DFT results

Calculations on the gas-phase reaction Mo(CO)5 + Si(NH2)(OSiH3)3 → MoH(NHSi(OSiH3)3)(CO)5 (second reactant: a molecular model of an amino group on oxide; surface modeled: silicon oxynitride) with ωB97X-D3(BJ) (remark: the product's new H bridges the metal and a ligand's carbon) yield a Hirshfeld charge of the molybdenum atom in the product of 0.33 e.
Calculations on an Al atom inserted into amorphous La2O3 (midgap Fermi level) with DFT-r2SCAN (remark: not checked against measurements; a learned potential made the glass) yield a charge state with the lowest formation energy of 3 e.
With DFT-r2SCAN, we obtain for interstitial O in amorphous InGaZnO4 (cooling rate of 3 × 10¹² K/s) (site hosting a peroxo group at defect charge 0, one O neighboring Zn at 2.05 Å and In at 2.24 and 2.26 Å, its partner In at 2.13 and 2.17 Å, Fermi level at the bottom of the conduction band, with respect to 1/2 O2) (remark: a learned potential made the glass; not checked against measurements, and a related check on crystals missed; one site in one model; includes a lasting rearrangement of the glass) an E_f (q = -2) of -0.73 eV.
With rev-vdW-DF2, we obtain for the reaction acac* → CH3CCHC(CH3)O* + O* on Al-terminated RuAl(100) (acac: acetylacetonate) (remark: this method missed its lab check) an activation energy from the adsorbed reactant of 0.65 eV.